Calculated properties

crystal, space group, case, functional, remark, result, expt.
La2W2C3, "C2/m, monoclinic", -, GAM, -, N(E) within ~0.2 eV of E_F 0.482 states/eV per atom, -
MnBSi, "P21/m, monoclinic", -, HSE06, -, E_f 0.21 eV atom⁻¹, -
NiCo6Ge, P-6m2, -, LDA, -, magnetic moment 1.07 Bohr magnetons per atom, -
ZnHgSSe, P3m1, -4.5% biaxial strain in the (10-10) plane, MACE-MPA-0+D3(BJ) (machine-learned potential), -, elastic strain energy 28.24 meV atom⁻¹; mean in-plane normal stress in the tension-positive convention -4.032 GPa, -
Pb2ScBiO6, "Fm-3m, cubic", on the lattice of Pb2ScNbO6, HSE06, -, average nearest-neighbor distance 2.197 angstrom; Bi-site bond length averaged over the 6 nearest neighbours 2.028 angstrom, -
Mn2CuPb, F-43m, -, PBEsol, -, N(E) within ~0.2 eV of E_F 0.527 states/eV per atom; average band velocity magnitude at E_F 3.177 10⁵ m/s; spin polarization near E_F 26.67 %; maximum spin magnetic moment on a single atom 3.417 Bohr magnetons, -
Bi2Sb4SeTe8, "P3m1, trigonal", -, PBE0, -, calculated E_g 1.00 eV, -
NaBi2TaO6, R3, R3 order with 29% unlike pairs, HSE06, -, E_f -1.88 eV atom⁻¹, -
C4H4TlI3N2, "P-1, triclinic", -1.5% uniaxial strain along [010], r2SCAN+D3(BJ), -, cell length a 7.429 angstrom; b 9.371 angstrom; c-axis length 9.613 angstrom; density ρ 3.836 g/cc; average nearest-neighbor distance 1.572 angstrom; shortest N–neighbor distance in the first coordination shell 1.330 angstrom, -
Y4Au3Sb, "I4/mmm, tetragonal", -, HSE06, -, E_f -0.93 eV atom⁻¹, -
S, C2/c, +1.5% biaxial strain in the (100) plane, rev-vdW-DF2, -, calculated E_g 1.77 eV, unstrained S (Fddd): band gap = 2.5 eV
NiAlPb, "F-43m, cubic", -, r2SCAN, -, B_0 92 GPa, -
Mg2Ni2Al, "Immm, orthorhombic", -, PBEsol+DMFT, -, calculated E_g 0.00 eV, -
HgAsN, "P3m1, trigonal", -, HSE06, doubtful: it relaxed to a cell whose proportions differ from the given one's by over 8%, mean atomic volume 19.2 Å³ per atom, -
Ba2IrZnS6, "Fm-3m, cubic", -, SCAN+rVV10, -, calculated E_g 0.00 eV, -
Ir8Te5S7, P1, +2.4% biaxial strain in the (001) plane, r2SCAN, -, longest Te–X distance (X = first-shell neighbor) 2.655 angstrom; lattice strain perpendicular to the (001) planes -1.376 %, -